ωB97M-V/SMD//B3LYP-D4 with 12 explicit outer waters gives CoCl6³⁻ (aq) (octahedral coordination, spin singlet) (remark: a closed shell was kept, though an open one is lower; a species often fell apart among outer waters) a total intrinsic atomic orbital (IAO) charge on the outer waters of -0.68 e.
ωB97M-V/SMD//B3LYP-D4 with 12 explicit outer waters gives aqueous [CrCl4(OH)(H2O)]²⁻ (octahedral, quartet) a total intrinsic atomic orbital (IAO) charge on the outer waters of -0.35 e.
ωB97M-V/SMD//B3LYP-D4 with 12 explicit outer waters predicts that the [HfF6]²⁻ anion in water (octahedral coordination, spin singlet) has a total intrinsic atomic orbital (IAO) charge on the outer waters of -0.37 e.
ωB97M-V/SMD//B3LYP-D4 with 12 explicit outer waters gives the aqueous species Fe(C2H8NO)2(OH)2(H2O)2³⁺ (octahedral, sextet, ligand bound by 2 alcohol OH, protonated at amine N ×2 and coordinated alcohol O ×2; ligand, in any protonation state: ethanolamine) a total intrinsic atomic orbital (IAO) charge on the outer waters of 0.54 e.
ωB97M-V/SMD//B3LYP-D4 with 12 explicit outer waters gives the [TiO2Cl(OH)]²⁻ anion in water (tetrahedral, spin multiplicity 1) a total intrinsic atomic orbital (IAO) charge on the outer waters of -0.56 e.
ωB97M-V/SMD//B3LYP-D4 with 12 explicit outer waters predicts that the [FeCl3(OH)]²⁻ anion in water (tetrahedral, quintet) has a total intrinsic atomic orbital (IAO) charge on the outer waters of -0.49 e.
ωB97M-V/SMD//B3LYP-D4 with 12 explicit outer waters predicts that [Co(C5H7O2)(H2O)4]⁺(aq) (octahedral, quartet, ligand bound by 2 carbonyl O; ligand, in any protonation state: acetylacetonate) has a total intrinsic atomic orbital (IAO) charge on the outer waters of 0.24 e.
ωB97M-V/SMD//B3LYP-D4 with 12 explicit outer waters predicts that [AsCl2(OH)](aq) (trigonal-pyramidal geometry, singlet state) has a total intrinsic atomic orbital (IAO) charge on the outer waters of 0.02 e.
ωB97M-V/SMD//B3LYP-D4 with 12 explicit outer waters gives [Zr(C2H5O2)(OH)3(H2O)](aq) (octahedral, singlet, ligand bound by 1 alcohol O and 1 alcohol OH, protonated at coordinated alcohol O; ligand, in any protonation state: ethylene glycol) a total intrinsic atomic orbital (IAO) charge on the outer waters of -0.04 e.
ωB97M-V/SMD//B3LYP-D4 with 12 explicit outer waters gives [Cu(H2P2O7)(H2O)5](aq) (octahedral, doublet, ligand bound by 1 phosphoryl O, protonated at phosphoryl O ×2; ligand, in any protonation state: pyrophosphate) a total intrinsic atomic orbital (IAO) charge on the outer waters of 0.35 e.
ωB97M-V/SMD//B3LYP-D4 with 12 explicit outer waters predicts that [RuO2F2(OH)]⁻(aq) (trigonal bipyramidal, triplet) has a total intrinsic atomic orbital (IAO) charge on the outer waters of -0.11 e.
ωB97M-V/SMD//B3LYP-D4 with 12 explicit outer waters gives aqueous [Cu(C2H2N3)2]⁻ (linear, singlet, ligand bound by 2 ring N; ligand, in any protonation state: 1,2,4-triazole) a total intrinsic atomic orbital (IAO) charge on the outer waters of -0.44 e.
ωB97M-V/SMD//B3LYP-D4 with 12 explicit outer waters gives [Au(C2H9N2)(OH)]⁺(aq) (linear, singlet, ligand bound by 1 amine N, protonated at amine N; ligand, in any protonation state: ethylenediamine) a total intrinsic atomic orbital (IAO) charge on the outer waters of 0.08 e.
ωB97M-V/SMD//B3LYP-D4 with 12 explicit outer waters gives [Hf(C2H6O7P2)(H2O)6]²⁺(aq) (square antiprismatic, singlet, ligand bound by 2 phosphoryl O, protonated at alcohol O and phosphoryl O ×2; ligand, in any protonation state: 1-hydroxyethane-1,1-diphosphonate) a total intrinsic atomic orbital (IAO) charge on the outer waters of 0.80 e.
ωB97M-V/SMD//B3LYP-D4 with 12 explicit outer waters gives the aqueous species Ga(C3H4N2)(H2O)5³⁺ (octahedral, singlet, ligand bound by 1 ring N, protonated at ring N; ligand, in any protonation state: pyrazole) a total intrinsic atomic orbital (IAO) charge on the outer waters of 0.93 e.
ωB97M-V/SMD//B3LYP-D4 with 12 explicit outer waters gives [SiF3(OH)(H2O)2](aq) (octahedral coordination, spin singlet) a total intrinsic atomic orbital (IAO) charge on the outer waters of 0.30 e.